compound  symmetry  method  remark  formation energy referenced to the R-3m phases of Pb4S3 and Pb4Se3 [meV/atom]
ordered Pb4Se1.5S1.5  C2/m  HISS  doubtful: it includes the strain energy of another functional's geometry  4.067